Calculated properties

crystal  method  remark  result
AlP0.25As0.75/Al0.875In0.125As heterostructure, (001) orientation, at the in-plane lattice constant of In0.4375Al0.5625P  HSE06 with spin–orbit coupling  -  Ec(In0.125Al0.875As) - Ec(AlAs0.75P0.25) 0.148 eV; Ev(AlAs0.75P0.25) - Ev(In0.125Al0.875As) -0.229 eV; computed Eg(AlAs0.75P0.25) 1.946 eV; computed Eg(In0.125Al0.875As) 1.864 eV
Cd0.5625Hg0.4375S/InP heterostructure, (110) orientation, at the in-plane lattice constant of MgS0.1875Se0.8125  HSE06 with spin–orbit coupling  this method failed a lab check: barrier for electrons  Ec(InP) - Ec(Hg0.4375Cd0.5625S) 0.577 eV